Crystal & Space group & Case & Theory & Remark & Result \\
\hline
TaAs & I41md & free-standing 0.59 nm thick (001) film, 4 atomic layers, unlike faces with the top one Ta-terminated & RPBE on rescaled r2SCAN geometries & not checked against measurements & E − E_bulk per atom at 0 K 0.733 eV/atom; excess energy per unit nominal surface area at 0 K 1.94 J m⁻² \\
cubic Ag & #225 & freestanding [110]-oriented nanowire, 0.48 nm in diameter,, 3-atom repeat unit & DFT-r2SCAN & not checked against measurements & E − E_bulk per atom at 0 K 1.098 eV/atom; excess energy per unit nominal surface area at 0 K 1.21 J m⁻² \\
cubic Ir & #225 & freestanding 3.11-nm-thick (111)-oriented thin film, thickness of 14 atomic planes & DFT-r2SCAN & not checked against measurements & E − E_bulk per atom at 0 K 0.144 eV/atom; excess energy per unit nominal surface area at 0 K 2.51 J m⁻² \\
cubic NiSi2 & #225 & freestanding 1.79-nm-thick (100)-oriented thin film, 13 atomic layers, symmetric Si termination & DFT-r2SCAN & not checked against measurements & formation energy per atom relative to the bulk compound at 0 K (chemical potential of excess atoms taken from silicon in the diamond structure) 0.151 eV/atom; nominal-area surface energy γ (0 K, excess atoms at the chemical potential of bulk Si in the diamond structure) 1.67 J m⁻² \\
Ta & Im-3m & free-standing 0.63 nm diameter [110] nanowire, 8 atoms per repeat & RPBE on rescaled r2SCAN geometries & not checked against measurements & E − E_bulk per atom at 0 K 1.827 eV/atom; excess energy per unit nominal surface area at 0 K 2.49 J m⁻² \\
Al & Fm-3m & free-standing 0.4 nm thick (100) film, 2 atomic layers & DFT-r2SCAN & not checked against measurements & E − E_bulk per atom at 0 K 0.566 eV/atom; excess energy per unit nominal surface area at 0 K 1.14 J m⁻² \\
tetragonal Al2Cu & #140 & freestanding [001]-oriented nanowire, 1.91 nm in diameter,, 96 atoms/cell, cell formula Al64Cu32 & PBEsol on rescaled r2SCAN geometries & not checked against measurements & E − E_bulk per atom at 0 K 0.282 eV/atom; excess energy per unit nominal surface area at 0 K 1.50 J m⁻² \\
NiSi & Pnma & free-standing 3 nm thick (010) film, 18 atomic layers & PBEsol on rescaled r2SCAN geometries & not checked against measurements & E − E_bulk per atom at 0 K 0.105 eV/atom; excess energy per unit nominal surface area at 0 K 2.14 J m⁻² \\
cubic Cu & #225 & freestanding [111]-oriented nanowire, 0.57 nm in diameter,, 14-atom repeat unit & DFT-r2SCAN & not checked against measurements & E − E_bulk per atom at 0 K 1.013 eV/atom; excess energy per unit nominal surface area at 0 K 2.04 J m⁻² \\
IrSi & Pnma & free-standing 0.58 nm diameter [010] nanowire, 6 atoms per repeat, as Ir3Si3 & RPBE on rescaled r2SCAN geometries & not checked against measurements & E − E_bulk per atom at 0 K 1.144 eV/atom; excess energy per unit nominal surface area at 0 K 1.83 J m⁻² \\
orthorhombic TiSi2 & #70 & freestanding 0.85-nm-thick (001)-oriented thin film, a < b < c, 4 atomic layers thick & DFT-r2SCAN & not checked against measurements & E − E_bulk per atom at 0 K 0.416 eV/atom; excess energy per unit nominal surface area at 0 K 2.03 J m⁻² \\
cubic W & #229 & freestanding [111]-oriented nanowire, 0.86 nm in diameter,, 10-atom repeat unit & PBEsol on rescaled r2SCAN geometries & not checked against measurements & E − E_bulk per atom at 0 K 1.804 eV/atom; excess energy per unit nominal surface area at 0 K 3.93 J m⁻² \\
Nb & Im-3m & free-standing 1.24 nm diameter [111] nanowire, 19 atoms per repeat & PBEsol on rescaled r2SCAN geometries & not checked against measurements & E − E_bulk per atom at 0 K 0.875 eV/atom; excess energy per unit nominal surface area at 0 K 2.43 J m⁻² \\
hexagonal WC & #187 & freestanding [0001]-oriented nanowire, 0.87 nm in diameter,, 16 atoms/cell, cell formula W8C8 & PBEsol on rescaled r2SCAN geometries & not checked against measurements & E − E_bulk per atom at 0 K 1.152 eV/atom; excess energy per unit nominal surface area at 0 K 3.86 J m⁻² \\
cubic ScAl3 & #221 & freestanding [100]-oriented nanowire, 0.65 nm in diameter,, 8 atoms/cell, cell formula Al6Sc2 & PBEsol on rescaled r2SCAN geometries & not checked against measurements & E − E_bulk per atom at 0 K 1.167 eV/atom; excess energy per unit nominal surface area at 0 K 1.80 J m⁻² \\
hexagonal MoP & #187 & freestanding [2-1-10]-oriented nanowire, 0.48 nm in diameter,, 4 atoms/cell, cell formula Mo2P2 & RPBE on rescaled r2SCAN geometries & not checked against measurements & E − E_bulk per atom at 0 K 1.444 eV/atom; excess energy per unit nominal surface area at 0 K 1.89 J m⁻² \\